DFT results

- zinc-blende indium(III) phosphide (F$\bar{4}$3m), sulfur–silicon complex ($\mathrm{S_{P}}$–$\mathrm{Si_{In}}$): r2SCAN meta-GGA (remark: at or just beyond a band edge in HSE06) E(+/0) - E$_{VBM}$ 1.14 eV
- alpha-quartz SiO2 (P3221), As on Si's site next to Zr on Si's site: PBE0 (remark: the host may rearrange around As_Si–Zr_Si(-1)) E(+/-) - E$_{VBM}$ 4.41 eV
- LiSi$_2$N$_3$ (Cmc2$_1$), lithium on the silicon site: DD-RSH-CAM E(2-/3-) - E$_{VBM}$ 3.78 eV, E$_{CBM}$ - E(2-/3-) 3.88 eV
- Y3AlO6 (Cmc21), interstitial O: r2SCAN with HSE06 band edges E(2+/+) - E$_{VBM}$ 0.58 eV, E$_{CBM}$ - E(2+/+) 5.49 eV, E(+/0) - E$_{VBM}$ 0.94 eV, E$_{CBM}$ - E(+/0) 5.13 eV, E(0/2-) - E$_{VBM}$ 2.39 eV, E$_{CBM}$ - E(0/2-) 3.69 eV
- CuInZrSe3 (Cmcm), Zr vacancy: r2SCAN with HSE06 band edges E(0/-) - E$_{VBM}$ 0.00 eV, E$_{CBM}$ - E(0/-) 0.79 eV, E(-/2-) - E$_{VBM}$ 0.00 eV, E$_{CBM}$ - E(-/2-) 0.78 eV, E(2-/3-) - E$_{VBM}$ 0.01 eV, E$_{CBM}$ - E(2-/3-) 0.78 eV
- titanium orthosilicate (F$\bar{4}$3m), aluminum on the silicon site: r2SCAN with HSE06 band edges (remark: further charges may be stable) E(0/-) - E$_{VBM}$ 1.75 eV, E$_{CBM}$ - E(0/-) 4.10 eV
- Ta$_2$O$_3$(TeO$_3$)$_2$ (P2$_1$/c), oxygen self-interstitial: r2SCAN with HSE06 band edges (remark: further charges may be stable) E(2+/+) - E$_{VBM}$ 1.70 eV, E$_{CBM}$ - E(2+/+) 2.97 eV, E(+/2-) - E$_{VBM}$ 1.98 eV, E$_{CBM}$ - E(+/2-) 2.69 eV
- 4H-carborundum, gallium–silicon complex ($\mathrm{Ga_{Si}}$–$\mathrm{Si_{C}}$): r2SCAN meta-GGA (remark: Ga_Si–Si_C can rearrange into a lower defect) E(0/-) - E$_{VBM}$ 1.08 eV